compound; space group; case; method; remark; result; expt.
Sr2CaIn2Sb4; C2/m; -; MACE-MPA-0 (machine-learned potential); -; Debye temperature from elastic constants 153.0 K; -
CaMgSbI; -; isolated sheet, two layers, parallel, I over Ca; PET-OMat-S+D3(BJ) (machine-learned potential); -; adhesion energy between the two layers 0.203 J/m2; -
InGa2As2Sb; Imm2; -; r²SCAN; -; "lattice parameter a 4.199 Å; b-axis lattice constant 12.70 Å; unit cell dimension c 5.969 Å; mass per unit volume 5.487 g/cm^3; average nearest-neighbor distance 2.523 Å; average distance from As to its 4 nearest neighbors 2.530 Å"; -
Ti2MoCu; P4/mmm; -; PET-OMat-S (machine-learned potential); -; atomic volume 15 Å3/atom; -
delta′-dititanium nitride; -; -; PBEsol+DMFT; -; "highest long-lived on-site d-electron moment in the paramagnetic (PM) phase 0.041 μ_B; max. instantaneous d moment 1.558 μ_B; mass enhancement factor 1.197"; -
CuBSeS; P-4; 2 + 2 superlattice; PBEsol; -; "threshold energy for strong absorption (10 per micrometer) 2.683 eV; optical reflectance for 589 nm light 31.96 %; refractive index at 589 nm 3.601; extinction coefficient at 589 nm 0.045; refractive index at 193 nm 2.749; extinction coefficient at 193 nm 1.815"; -
Zr4Mn; I4/m; -; BEEF-vdW; -; atomic volume 20 Å3/atom; -
Ti4ZnRh; P4/nmm; 2 + 2 superlattice; r²SCAN; -; "mass per unit volume 6.350 g/cm^3; average nearest-neighbor distance 2.711 Å; lattice parameter a 3.048 Å; unit cell dimension c 20.25 Å; average distance from Rh to its 8 nearest neighbors 2.679 Å; average distance from Zn to its 8 nearest neighbors 2.746 Å"; -
C15 NbCo2; Fd-3m; -; RPA@r2SCAN; -; ΔE_f -0.1 eV/atom; formation enthalpy -0.198 eV/atom (298 K)
Sr2FeCuO4; C2/m; 2 + 2 superlattice; PBEsol+SOC; not the ground state; "highest spin moment of any atom 2.589 μ_B; highest atom-resolved orbital moment m_L in absolute value 0.008 μ_B"; -
Pt2Mg3Ag3; R-3m; 1 + 1 superlattice; HSE06; -; atomic volume 17 Å3/atom; -
In2AsP; P4/mmm; 3 + 3 superlattice; MACE-MPA-0 (machine-learned potential); -; atomic volume 22 Å3/atom; -
Sr2HgSn; P4/mmm; -; r²SCAN; -; atomic volume 33 Å3/atom; -
MoWFe6; Amm2; 1 + 1 superlattice; r²SCAN; doubtful; average distance from W to its 14 nearest neighbors 2.716 Å; -
TiBrClI2; Cmmm; 1 + 1 superlattice; HSE06+D3; -; "mass per unit volume 4.216 g/cm^3; average nearest-neighbor distance 2.504 Å; lattice parameter a 8.507 Å; b-axis lattice constant 9.876 Å; unit cell dimension c 7.821 Å; mean Br NN distance 2.392 Å"; -
GeZrO3; R3m; -; HSE06; -; "mass per unit volume 4.916 g/cm^3; average nearest-neighbor distance 1.974 Å; lattice parameter a 5.809 Å; unit cell dimension c 7.347 Å; average distance from Zr to its 6 nearest neighbors 2.121 Å"; -
Cu2GeSSe2; Cmc2_1; -; HSE06; -; "threshold energy for strong absorption (10 per micrometer) 1.663 eV; optical reflectance for 589 nm light 30.04 %; refractive index at 589 nm 3.000; extinction coefficient at 589 nm 1.073; refractive index at 193 nm 2.135; extinction coefficient at 193 nm 1.352"; -
Mg2SnGeO6; C2/m; 1 + 1 superlattice; revM11; -; "threshold energy for strong absorption (10 per micrometer) 10.64 eV; optical reflectance for 589 nm light 5.534 %; refractive index at 589 nm 1.615; extinction coefficient at 589 nm 0.000; refractive index at 193 nm 1.685; extinction coefficient at 193 nm 0.000"; -
GdInAl2; P4/mmm; -; r²SCAN; doubtful: it includes the strain energy of another functional's geometry; ΔE_f -0.4 eV/atom; -
Ta4ReWCr2; Pmm2; -; PBEsol; -; "DOS within ~0.4 eV of E_F 0.722 states/eV per atom; frequency of the highest optical mode at Γ in the computed cell 274.5 cm^-1"; -
KErO2; R-3m; -; PBEsol+SOC; -; magnetization M 0.7 Bohr magnetons per atom; -
BaCu2O2; I41/amd; -; r²SCAN; -; ΔE_f -1.5 eV/atom; -
NaLiB2C2; P-6m2; 4 + 4 superlattice; SevenNet-l3i5 (machine-learned potential); -; ΔE_f -0.2 eV/atom; -
Pd6SeS; C2/m; 2 + 2 superlattice; PET-MAD-S 1.6 (machine-learned potential); -; "Hill shear modulus 27.42 GPa; isotropic Young's modulus in the Voigt–Reuss–Hill (VRH) scheme 75.83 GPa; VRH Poisson's ratio 0.383; longitudinal wave speed c_L in a polycrystal 3.884 km/s; polycrystalline shear wave velocity 1.692 km/s; Debye temperature from elastic constants 224.6 K"; -